Simulation summary

Ba3Bi2O7 in No. 139, +3% biaxial strain in the (001) plane, other dimensions held
functional: WC
electronic density of states near the Fermi level (within about 0.4 eV): 0.159 states/eV per atom

Ba2Pt3CuSn4 in No. 115, at 1 GPa
functional: DFT-r2SCAN
electronic density of states near the Fermi level (within about 0.2 eV): 0.471 states/eV per atom